First-principles data

According to HSE06 on r²SCAN geometries, an O atom (bonded to 2 In, 1 Ga and 1 Zn; 2.60 Å from the defect) at interstitial H (charge +1; as a hydroxyl; nearest metals Zn at 2.3 Å, In at 2.7 Å, In at 2.7 Å, In at 2.8 Å and Zn at 3.0 Å) in a-InGaZnO$_{4}$ cooled at a rate of 3 × 10¹² K/s (remark: such values missed their lab check; a learned potential made the glass) has a ¹⁷O QCC (C_Q) of -2.97 MHz.